Simulation summary

We ran ωB97X-D3(BJ) on the reactant adduct in the vapor-phase ligand-exchange step Ti(C2H5)Cl3 + Zn(C2H5)2 → Ti(C2H5)2Cl2 + Zn(C2H5)Cl (multiplicity = 1) and found that its separation of the zinc and chlorine atoms between which the reaction forms a bond is 2.61 angstrom and its MBO(Zn–Cl) for the bond formed during the reaction is 0.25.